Crystal, System, Functional, Remark, Most stable charge state over the full EF range of the a-InGa₃Zn₂O₈ bandgap [e]
W on Ga's site with added H near the interface of amorphous HfO2 on amorphous InGa3Zn2O8, 4.0 Å into the amorphous InGa3Zn2O8 from interface 1, HISS, one site in one model; shallow levels aren't counted; includes a wider rearrangement of the stack, 4
Al_Ga defect near the interface between amorphous Al₂O₃ and the amorphous InGa₃Zn₂O₈ beneath it, "d_int = 0.3 Å (in a-InGa₃Zn₂O₈, from interface #1)", r²SCAN, one site in one model; shallow levels aren't counted, 0.00